First-principles data

When orthorhombic ordered Mo0.75W0.25Se2 [Imm2] (biaxially strained by +3.6% in the (010) plane) is calculated with PBE+D3(BJ), the first-shell Se bond distance (max.) is 2.561 Å and the ε_⊥ (normal to the (010) plane) is -1.373 %. We ran PBE+D3(BJ) on orthorhombic ordered MoSe1.5Te0.5 [Imm2] and found that its first-shell Se bond distance (max.) is 2.541 Å. When monoclinic PtSn2S3Se3 [Cm] (biaxially strained by +2.4% in the (001) plane) is calculated with r²SCAN+rVV10, the first-shell Se bond distance (max.) is 2.712 Å and the ε_⊥ (normal to the (001) plane) is -3.181 %. We ran PBEsol on ZnSeO3 [Pbca] (+1.5% uniaxial strain along [100]) and found that its first-shell Se bond distance (max.) is 1.755 Å and its average transverse strain is -0.343 %. We ran PBE on trigonal Ge3SSeTe [P3m1] (biaxially strained by -2.25% in the (11-20) plane) (remark: doubtful) and found that its first-shell Se bond distance (max.) is 3.066 Å. We ran PBEsol on Pd3Nb2Se8 [Pbam] (-2.4% uniaxial strain along [100]) and found that its first-shell Se bond distance (max.) is 2.609 Å. When orthorhombic Pb4SSeTe2 [Pmm2] (biaxially strained by +0.8% in the (010) plane) is calculated with r2SCAN, the first-shell Se bond distance (max.) is 3.177 Å. We ran r2SCAN on orthorhombic ScNaSe2O6 [Pnma] and found that its first-shell Se bond distance (max.) is 1.712 Å. When monoclinic As2Se3 [C2/m] (biaxially strained by +1% in the (100) plane) is calculated with PBE+D3(BJ), the first-shell Se bond distance (max.) is 3.012 Å and the ε_⊥ (normal to the (100) plane) is -0.621 %. When orthorhombic ordered W0.75Mo0.25Se2 [Imm2] (biaxially strained by -0.5% in the (001) plane) is calculated with PBE+D3(BJ), the first-shell Se bond distance (max.) is 2.537 Å and the ε_⊥ (normal to the (001) plane) is 0.131 %. When monoclinic Al8Te2Se5S [Pm] (+4.5% uniaxial strain parallel to [100]) is calculated with PBE+D3(BJ), the first-shell Se bond distance (max.) is 2.544 Å and the average transverse strain is -1.029 %. When Mo4S7Se [Pm] (-1.5% biaxial strain in the (001) plane) is calculated with PBE+D3(BJ), the first-shell Se bond distance (max.) is 2.514 Å and the ε_⊥ (normal to the (001) plane) is 0.533 %.